Formula, Case, Method, C-O distance in the transition state (breaking bond) [Å], Magnitude of the transition state's imaginary frequency (rigid slab) [cm-1], Net Bader charge on the adsorbate in the transition state [e], Zero-point correction to the forward barrier [eV]
HCOOH* to HCO* + OH* conversion on a chd-precovered Ru(0001) surface (1.9 chd per nm²), "1.59 nm² cell, chd: 1,3-cyclohexadiene", rev-vdW-DF2, 1.93, 271, -0.82, -0.04